A Ga atom (bonded to 4 O; 1.95 Å from the defect) at an O vacancy (charge +2; the missing O was bonded to 1 In and 2 Ga; nearest metals Ga at 2.0 Å, In at 2.4 Å, Ga at 2.6 Å, Zn at 2.6 Å and In at 3.2 Å) in In-Ga-Zn oxide (amorphous, 1:2:1 metal atomic ratio) was studied in HSE06 on r²SCAN geometries (remark: such values missed their lab check; a learned potential made the glass; includes a lasting rearrangement of the glass; the sign means little, as η is near 1), where its ⁷¹Ga C_Q equals -20.0 MHz.
the gas-phase reaction BCl2(NH2) → BCl2 + NH2 was studied in ωB97M(2)//PBE0-D3(BJ) (remark: not checked against measurements), where its DH_298 (bond dissociation enthalpy) equals 572.4 kJ mol⁻¹.
Within vdW-DF2, the ethanethiol/Ti(0001) adsorption system with a bare substrate surface (coverage 0.84 per nm², reacted: split into C2H5S (on Ti) and H (on Ti), 1 S-H bond opened) (remark: the same calculation in r2SCAN+rVV10 missed its lab check; other products may be lower) is found to have a reactive adsorption energy E<sub>ads</sub> vs. gas-phase adsorbate (more negative = stronger binding) of -3.54 eV.
The etch step F2(g) → F (on a further Si and a further Si) + F (on the site's neighbour Si), with the surface's Si-Si parted (the first reaction of F2 near the C-Si back bond of (*Si)2(*SiF)CF; C in place of the reacting Si atom) on F-terminated Si(100)-(2×1) (one F per dimer atom) (1.18 nm² cell) was studied in RPBE//r²SCAN+rVV10 (remark: not checked against measurements), where its initial-state adsorption energy E<sub>ad</sub> (negative for binding) equals 0.26 eV and its E(product) − E(separated reactants) equals -5.08 eV.